First-principles data

Crystal  Symmetry  System  Functional  Remark  Result
Sc8SiAs3Te4  R-3m  neutral As vacancy (V_As), 32-atom cell  DFT-HSE06  -  electronic density of states near the Fermi level (within about 0.4 eV) 0.364 states/eV per atom
Mg2Y3Ag  P4/mmm  -  r2SCAN+SOC  doubtful: it includes the strain energy of another functional's geometry  formation energy per atom -0.20 eV atom⁻¹
La2SnI2  P-3m1  free-standing 2D crystal, 3 layers  HSEsol  -  calculated electronic band gap 0.47 eV
V2TiMoS8  Pmm2  -  r2SCAN+D3(BJ)  -  a-axis length 3.202 Å; unit-cell edge length b 11.96 Å; cell length c 5.580 Å
(11-20) AlBAs2 surface  R3m  9.2 Å film  DFT-HSE06  -  calculated direct band gap 1.460 eV
Sr2CuO2ClBr  I4mm  -  DFT-PBEsol  -  C33 34.06 GPa; C44 25.91 GPa; Poisson's ratio (Hill) 0.225; longitudinal sound speed in the polycrystalline material 4.220 km s⁻¹; polycrystalline shear wave velocity 2.515 km s⁻¹; θD from elastic constants 314.7 K
Sn2GeSi4C3  Cm  -  DFT-HSE06  -  electronic density of states near the Fermi level (within about 0.4 eV) 0.131 states/eV per atom
(1 0 0) La2Ni2Ga surface  C2/c  13.6 Å film  DFT-PBEsol  -  calculated electronic band gap 0.00 eV
MgTaGe  -  (001)-oriented film, about 14 Å thick (on the ordered crystal's own axes), with In for the outermost Mg  optB88-vdW  -  calculated electronic band gap 0.00 eV
Hf2TaS4Se2  C2/m  free-standing 2D crystal, 2 layers  DFT (LDA)  -  electronic density of states near the Fermi level (within about 0.2 eV) 0.345 states/eV per atom
Fe2AlB2  Cmmm  Zn incorporated on the Al sublattice (Zn_Al), 10% Zn  DFT-r2SCAN  -  electronic density of states near the Fermi level (within about 0.4 eV) 0.233 states/eV per atom; spin polarization ratio near the Fermi energy 18.62 %; total spin moment per cell 28.87 Bohr magnetons; largest atomic spin magnetic moment 1.570 Bohr magnetons
SnSiGe2  Pmc21  (010) surface, 14.2 Å film, hydrogen-capped  DFT-HSE06  -  calculated direct band gap 0.924 eV
Fe3Sn2Ge  P6/mmm  In incorporated on the Ge sublattice (In_Ge), 1 in 6  PBEsol+DMFT  not the ground state  largest screened d-shell local moment in the paramagnetic phase 1.838 Bohr magnetons; largest equal-time local magnetic moment of any d shell 2.315 Bohr magnetons
Zr3O  P6322  Pd substituting for Zr, 1 in 18  DFT (LDA)  -  electronic density of states near the Fermi level (within about 0.4 eV) 0.729 states/eV per atom
Co2PdNi  P3m1  -  AM05+SOC  doubtful: the average over energy may be far from the value at the Fermi level itself, and can even change the other way  electronic density of states near the Fermi level (within about 0.4 eV) 1.158 states/eV per atom
LaScGa6  P4/mmm  neutral Sc vacancy (V_Sc), 32-atom cell  DFT-PBEsol  -  electronic density of states near the Fermi level (within about 0.4 eV) 0.470 states/eV per atom
ordered Ge0.75Si0.25  Pmm2  As incorporated on the Ge sublattice (As_Ge) (next to 4 Ge), 1 in 24  DFT-r2SCAN  -  a-axis length 3.952 Å; unit-cell edge length b 6.523 Å; cell length c 6.873 Å; mean distance between the dopant and its 4 nearest neighbours 2.503 Å; per-atom volume change ΔV/V0 0.490 %
Cd2ZnTe3  Cc  -  DFT-HSE06  -  calculated electronic band gap 1.68 eV
Au5Cu  P-62m  neutral Cu vacancy (V_Cu), 36-atom cell, Cu-rich  DFT-r2SCAN  -  E_form 0.48 eV
YRhGa  Pnma  -  SG4  -  electronic density of states near the Fermi level (within about 0.4 eV) 0.601 states/eV per atom
Ba2FeNbO6  Fm-3m  S substituting for O, 1 in 24  DFT-r2SCAN  not the ground state  mean distance between the dopant and its 2 nearest neighbours 2.364 Å; per-atom volume change ΔV/V0 4.959 %
Li4SrBi2  R-3m  neutral Sr vacancy (V_Sr), 49-atom cell, from the pure elements  DFT-PBEsol  -  E_form 3.23 eV
Au8Zn2Sn  C2/m  -  PET-OMAD-S (machine-learned potential)  -  formation energy per atom -0.13 eV atom⁻¹
RbAuCdS2  Pcca  neutral S vacancy (V_S), 40-atom cell, from the pure elements  r2SCAN+D3(BJ)  -  E_form 2.28 eV
K4Ag3AuC8  Fmmm  -  DFT-HSE06  -  formation energy per atom 0.32 eV atom⁻¹
Ti4GeN3  P6_3/mmc  Sn incorporated on the Ge sublattice (Sn_Ge), 25% Sn  DFT-HSE06  -  electronic density of states near the Fermi level (within about 0.4 eV) 0.369 states/eV per atom
(1 1 0) Fe3Al2B2 surface  Cmmm  14.2 Å film  HISS  -  electronic density of states near the Fermi level (within about 0.2 eV) 0.185 states/eV per atom; spin polarization ratio near the Fermi energy -15.87 %; largest atomic spin magnetic moment 2.757 Bohr magnetons
(0 0 1) FeCo2 surface  C2/m  4.0 Å film  PBEsol+SOC  -  electronic density of states near the Fermi level (within about 0.2 eV) 1.103 states/eV per atom; largest atomic spin magnetic moment 2.769 Bohr magnetons; largest magnitude of the atomic orbital moment μL 0.096 Bohr magnetons
Co6Al5Ge  Cmmm  Cu incorporated on the Co sublattice (Cu_Co) (14-fold site), 16.7% Cu  HISS  -  electronic density of states near the Fermi level (within about 0.4 eV) 0.198 states/eV per atom; spin polarization ratio near the Fermi energy -9.93 %; total spin moment per cell 4.879 Bohr magnetons; largest atomic spin magnetic moment 1.326 Bohr magnetons
(0 0 1) PaCl4 surface  I4_1/amd  7.5 Å film  DFT-r2SCAN  -  ionization potential (IP) 5.14 eV
IrBi3O7  Cmcm  S incorporated on the Bi sublattice (S_Bi) (4-fold site), 1 in 12  DFT-PBEsol  doubtful: the cell's symmetry or starting geometry may have kept it from a lower structure  substitution energy 3.62 eV
Ba3MgO  Pm-3m  -  DFT-r2SCAN  -  electronic density of states near the Fermi level (within about 0.4 eV) 0.858 states/eV per atom